According to MS0, Rb₂ThAu₂Te₄ in C2/m (remark: doubtful: it relaxed to a cell whose proportions differ from the given one's by over 8%) has an E_form of -0.97 eV atom⁻¹. At the PET-OMAD-S (machine-learned potential) level, ordered Ba₀.₅Sr₀.₅Ag₂GeSi in Amm2 shows an E_form of -0.34 eV atom⁻¹. According to DFT (PBEsol), Ta₄VCN₄ in P3m1 has an E_form of -1.11 eV atom⁻¹. According to hybrid DFT (HSE06), Pb₄Si₃C in P3m1 has an E_form of 0.80 eV atom⁻¹. According to DFT (r2SCAN), YPdAs in F4̄3m has an E_form of -1.23 eV atom⁻¹. At the PET-OMat-S (machine-learned potential) level, WRh₃ in P6₃/mmc shows an E_form of -0.30 eV atom⁻¹. At the PET-OMAD-S (machine-learned potential) level, TiOsIrAl in F4̄3m shows an E_form of -0.83 eV atom⁻¹. At the DFT (PBEsol) level, CrPdFeNi₃ in R3m (remark: not the ground state) shows an E_form of 0.14 eV atom⁻¹. According to PET-MAD-S 1.6 (machine-learned potential), ordered InP₀.₂As₀.₄Sb₀.₄ in Imm2 has an E_form of -0.30 eV atom⁻¹. According to DFT (PBEsol), InGa5N4As2 in P1 has an E_form of -0.22 eV atom⁻¹. According to DFT (PBEsol), Au₂CaSiTe₄ in I4̄2m has an E_form of -0.32 eV atom⁻¹. According to DFT (r2SCAN), Ga₂Al₄P₃As₃ in P3m1 has an E_form of -0.60 eV atom⁻¹. According to PET-OMat-S (machine-learned potential), Ga₃Al₂Bi₂Sb₃ in C2 has an E_form of -0.05 eV atom⁻¹. According to DFT (PBEsol), ReAg8 in I4/mmm has an E_form of 0.40 eV atom⁻¹. According to hybrid DFT (HSE06), GeSi5C2 in Amm2 has an E_form of 0.34 eV atom⁻¹. At the DFT (PBEsol) level, ordered Rb₀.₅K₀.₅NaSe₀.₇₅S₀.₂₅ in I4mm shows an E_form of -1.08 eV atom⁻¹.